Calculated properties

HSE06 gives interstitial Cl in zinc-blende ZnS (space group F-43m) (remark: a lower state may be missing; the host's gap may be too narrow; this method missed its lab check) a transition level (+1/-1) above E<sub>v</sub> of 1.79 eV and a transition level (+1/-1) below E<sub>c</sub> of 1.58 eV.
PBEsol on HSE06 geometries predicts that the lithium-vacancy pair (LiMg–VO) in cubic magnesium oxide (space group Fm-3m) (charge 0, spin 1/2, about C4v symmetry, nucleus: O with 5 Mg at 2.06 to 2.10 Å and 1 Li at 2.15 Å, 4.78 Å from the atom with the most spin, mean of 4 alike) has an a<sub>iso</sub>(¹⁷O) of -11.0 MHz, a ¹⁷O anisotropic HFCC A<sub>aniso</sub> (A∥ = A<sub>iso</sub> + 2A_aniso) of -2.00 MHz, an e²qQ/h for ¹⁷O of -0.50 MHz and a net spin within the atom's Voronoi cell of 0.014 electrons.
r²SCAN on HSE06 geometries gives the yttrium-vacancy pair (YAl–VN) in wurtzite aluminum nitride (space group P6<sub>3</sub>mc) (charge +2, spin 1/2, about Cs symmetry, nucleus: Y with 4 N at 2.14 to 2.83 Å, part of the defect, 3.16 Å from the atom with the most spin) (remark: the isotropic part lacks core polarization) an isotropic HFCC of ⁸⁹Y of -101 MHz and an Y-89 axial HFCC b (A∥ = a<sub>iso</sub> + 2b) of -13.0 MHz.
HSE06 on r²SCAN geometries predicts that a Ga atom (bonded to 5 O; 2.39 Å from the defect) at an O vacancy holding two H (charge 0; as two H on metals; the missing O was bonded to 3 Ga; nearest metals Ga at 1.8 Å, Ga at 1.9 Å, Ga at 2.0 Å, Ga at 2.8 Å and Ga at 3.2 Å) in am-Ga<sub>2</sub>O<sub>3</sub> (remark: such values missed their lab check; a learned potential made the glass) has a ⁷¹Ga quadrupole coupling C_Q (eQV_zz/h) of -17.9 MHz.
rev-vdW-DF2 gives the reaction CH3NN* → CH2NN* + H* on Pt(111) a TS C···H distance (bond cleavage) of 1.70 Å, an abs(ν<sub>imag</sub>) at the TS, rigid slab of 676 cm-1, a q<sub>Bader</sub>(ads) at the TS of -0.32 e and a zero-point energy contribution to the forward activation barrier of -0.18 eV.
harmonic transition-state theory on optB88-vdW//rev-vdW-DF2 predicts that splitting of AlH<sub>3</sub>(N(CH<sub>3</sub>)<sub>3</sub>)* into AlH<sub>3</sub>* and N(CH<sub>3</sub>)<sub>3</sub>* on the Mo(110) surface precovered with 5.3 I per nm² (lateral cell area: 1.12 nm²) (remark: the same calculation in rev-vdW-DF2 missed its lab check on clean surfaces' barriers; it may split as it lands; the layer rearranges into a higher form than its reference, and a lower one may exist; no saddle, and the path may rise further; may be too fast, as any rise to the separated fragments isn't counted) has a log10 of the forward rate constant in s⁻¹ at 200 °C of -2.5, a log10 of the forward rate constant in s⁻¹ at 300 °C of 0.5 and a log10 of the forward rate constant in s⁻¹ at 400 °C of 2.6.
LAK on r²SCAN geometries gives a Ga atom (bonded to 4 O; 3.64 Å from the defect) at interstitial H (charge +1; as a hydroxyl; nearest metals Ga at 2.5 Å, Ga at 2.6 Å, Ga at 2.6 Å, Zn at 2.7 Å and In at 2.8 Å) in amorphous indium gallium zinc oxide with an atomic ratio of In:Ga:Zn = 2:3:1 (remark: such values missed their lab check; a learned potential made the glass) a ⁷¹Ga quadrupole coupling C_Q (eQV_zz/h) of 15.6 MHz.
r²SCAN+rVV10 predicts that a single Co adatom on Co(0001) with Sb in a quarter of its top layer (remark: not checked against measurements; the adatom is metastable, as it's lower once it enters or rearranges the surface; the added element's arrangement is assumed) has a lowest hopping diffusion barrier of 0.400 eV.
r²SCAN+rVV10 gives tetragonal (P4mm) PbZr<sub>0.5</sub>Ti<sub>0.5</sub>O<sub>3</sub>(001) sandwiched between short-circuited Rh(001) electrodes (17 cation layers thick, (Zr,Ti)O<sub>2</sub>-terminated, ordered alloy, fcc Rh electrodes strained to the film, abrupt single-domain model) (remark: not checked against measurements; the electrode is strained by up to 6.0%) a mid-film out-of-plane polarization as a fraction of the bulk value of 92 %.
rev-vdW-DF2 with HSE06 band edges predicts that a germanium-on-magnesium substitution (GeMg) in orthorhombic ordered Mg<sub>0.5</sub>Zn<sub>0.5</sub>O (space group Pmc2<sub>1</sub>) (atomically ordered alloy, each species in equilibrium with its pure elemental phase) (remark: not checked against measurements) has a defect formation energy E^f for a mid-gap Fermi level of 1.75 eV and a favoured charge state with the Fermi energy at the middle of the band gap of 2 e.
rev-vdW-DF2 predicts that the reaction SiHI<sub>3</sub>* → SiHI<sub>2</sub>* + I* on Ni-terminated δ-Ni<sub>2</sub>Si(100) (axes b < a < c) precovered with 2.9 PF<sub>3</sub> per nm² (lateral cell area: 1.05 nm²) (remark: not checked against measurements; the layer rearranges into a higher form than its reference, and a lower one may exist; an adsorbate has partly split; an adsorbed state may be short-lived) has an energy of reaction with all species adsorbed separately of -0.95 eV.
harmonic transition-state theory on rev-vdW-DF2 predicts that H loss from cyclic CH<sub>2</sub>CH<sub>2</sub>CH<sub>2</sub>CH<sub>2</sub>CH* to cyclic CH<sub>2</sub>CH<sub>2</sub>CH<sub>2</sub>CHCH* and adsorbed H on Si-terminated Mo<sub>5</sub>Si<sub>3</sub>(110) (remark: this method missed its lab check on barriers) has a log10 of the forward rate constant in s⁻¹ at 200 °C of 3.9, a log10 of the forward rate constant in s⁻¹ at 300 °C of 5.4, a log10 of the forward rate constant in s⁻¹ at 400 °C of 6.5 and a log10(k<sub>rev</sub>/s⁻¹) at 300 °C, per site at unit coverages of 0.1.
PBE0-D3(BJ)//ωB97X-D3(BJ) predicts that the dissociation of gaseous La(NCO)<sub>3</sub> into La(NCO)<sub>2</sub> and NCO (remark: not checked against measurements) has a bond dissociation energy at 0 K of 5.14 eV.
r²SCAN gives Zn on Hf's site near the interface of amorphous HfO2 on amorphous InGaZn4O7 (5.9 Å into the amorphous HfO2 from interface 1, at a site bonded to 6 O, Fermi level at the VBM of amorphous InGaZn4O7, against hcp Zn and hcp Hf) (remark: one site in one model; includes a wider rearrangement of the stack; not converged with the cell's size; not checked against measurements) a formation energy of the defect with charge q = 0 of 9.44 eV.
r²SCAN gives polar o-ZrO<sub>2</sub> with 6.25% of the cations replaced by In and 1.56% of the O sites left vacant as compensation ((001)-oriented film at 0% epitaxial strain, biaxial, one Zr<sub>30</sub>In<sub>2</sub>O<sub>63</sub> special quasirandom structure, uniform switching through the t-phase) (remark: not checked against measurements) an activation barrier for ferroelectric switching of 31.8 meV per formula unit, an energy of the polarization-reversed state with respect to the starting state, for a fixed dopant arrangement of 1.0 meV per formula unit and a spontaneous polarization P<sub>s</sub> (half the switched charge along c) of 47.7 μC/cm2.
r²SCAN with HSE06 band edges predicts that a phosphorus-on-sulfur substitution (PS) in cubic ordered ZnSe<sub>0.25</sub>S<sub>0.75</sub> (space group P-43m) (ordered phase of the alloy, optimal growth conditions for incorporation, chemical potentials of -0.4 eV (P) and -1.77 eV (S) relative to their elemental references) (remark: not converged with the cell's size; not checked against measurements) has a charge-state +1 formation energy (E<sub>F</sub> at the VB maximum) of 1.02 eV.